DFT results

Formula; Space group; Method; Result
RuTi2 (001); I4/mmm; RPBE; RPBE-calculated adsorption energy E_ads for CO -3.272 eV
CrCaO4 (100); I41/amd; HSE06, as a correction to r2SCAN; "HSE06 electron affinity 4.79 eV; IP_HSE06 8.64 eV"